cubic BaY2O4 (Fd-3m) / optB88-vdW (remark: doubtful: it includes the strain energy of another functional's geometry) / formation energy from the elements: -3.64 eV/atom
monoclinic InSbS2Se (P21/m) / optB88-vdW / formation energy from the elements: -0.41 eV/atom
monoclinic LaMg2Zn2 (C2/m) / hybrid DFT (HSE06) (remark: doubtful: it relaxed to a cell whose proportions differ from the given one's by over 8%) / formation energy from the elements: -0.20 eV/atom
monoclinic Ag2HgSnSeS3 (Cm) / DFT (PBEsol) / formation energy from the elements: -0.24 eV/atom
tetragonal MgHg3O4 (I4/mmm) / hybrid DFT (HSE06) (remark: doubtful: it includes the strain energy of another functional's geometry) / formation energy from the elements: -0.71 eV/atom
tetragonal HgMgC4N4S4 (I-4) / vdW-DF3-opt1 (remark: doubtful: it relaxed to a cell whose proportions differ from the given one's by over 8%) / formation energy from the elements: -0.09 eV/atom
orthorhombic Nb3CoIr2Al6 (Cmmm) / DFT (PBEsol) / formation energy from the elements: -0.57 eV/atom
trigonal Zr3TiBi2P2 (P3m1) / SevenNet-l3i5 (machine-learned potential) / formation energy from the elements: -0.97 eV/atom
orthorhombic ZnTaPt2 (Pmm2) / optB88-vdW (remark: doubtful: it includes the strain energy of another functional's geometry) / formation energy from the elements: -0.53 eV/atom
cubic HfFe5 (F-43m) / hybrid DFT (HSE06) / formation energy from the elements: -0.09 eV/atom
monoclinic La2GaSbTe6 (Cm) / r²SCAN+D3(BJ)-ATM / formation energy from the elements: -0.91 eV/atom
InAsS4 (I-4) / TM / formation energy from the elements: -0.29 eV/atom
W4Se5STe2 (P1) / SevenNet-0+D3(BJ) (machine-learned potential) / formation energy from the elements: -0.56 eV/atom
trigonal Mg2ZnTe3 (P-3m1) / DFT-LDA (remark: doubtful: it includes the strain energy of another functional's geometry) / formation energy from the elements: -0.57 eV/atom
CaS2 (Immm) / PBEsol+D3(BJ) (remark: doubtful: it includes the strain energy of another functional's geometry) / formation energy from the elements: -1.48 eV/atom
monoclinic TaVC (Cm) / hybrid DFT (HSE06) / formation energy from the elements: -0.61 eV/atom
Be5Se2Te3 (I-4m2) / DFT-LDA / formation energy from the elements: -0.51 eV/atom
tetragonal LaMn2AlGaB (P4mm) / DFT (PBEsol) / formation energy from the elements: -0.39 eV/atom
CdIn4Sb4S (R3m) / DFT-LDA (remark: doubtful: it includes the strain energy of another functional's geometry) / formation energy from the elements: -0.15 eV/atom
tetragonal TiTa2Al4 (I4/mmm) / r²SCAN+SOC / formation energy from the elements: -0.27 eV/atom
rhombohedral Al6BAs7 (R3m) / TPSS (remark: doubtful: it includes the strain energy of another functional's geometry) / formation energy from the elements: -0.32 eV/atom
tetragonal NbPt3 (I4/mmm) / PET-OMat-S (machine-learned potential) / formation energy from the elements: -0.64 eV/atom
hexagonal Ti4N2PAs (P-6m2) / DFT (PBEsol) / formation energy from the elements: -1.51 eV/atom
GaO (I4/mmm) / RPA@r²SCAN / formation energy from the elements: -1.73 eV/atom
rhombohedral Nb2N (R-3m) / DFT (r2SCAN) / formation energy from the elements: -0.85 eV/atom; vs measured: Nb2N (hexagonal, P63/mmc): formation enthalpy -61.1 kcal/mol, or -0.883 eV/atom
MgZnCdSeTe2 (C2) / DFT (PBEsol) / formation energy from the elements: -0.62 eV/atom
rhombohedral Hg2Zn3SSe4 (R3m) / PET-OMat-S (machine-learned potential) / formation energy from the elements: -0.48 eV/atom
Rh3Ga2Al (P4/mmm) / DFT (r2SCAN) / formation energy from the elements: -0.87 eV/atom
orthorhombic ReNi5 (Cmmm) / OFR2 (remark: doubtful: it includes the strain energy of another functional's geometry) / formation energy from the elements: 0.02 eV/atom
V2In2N (R-3m) / DFT (PBEsol) / formation energy from the elements: -0.54 eV/atom
BaSrLuAsO6 (F-43m) / DFT (PBEsol) / formation energy from the elements: -2.69 eV/atom
BaNbNiAs2 (I-4m2) / MACE-MPA-0 (machine-learned potential) / formation energy from the elements: -0.72 eV/atom